DFT results

We ran r2SCAN+rVV10 on the ordered NiGe0.5Si0.5(010) surface (Pmc21) (slab thickness = 16.9 Å) and found that its calculated band gap is 0.00 eV.